## BiAl(BO3)2 [R-3]
r2SCAN meta-GGA results
remark: the crystal is unstable
decomposition energy per O2 released: 4.34 eV per molecule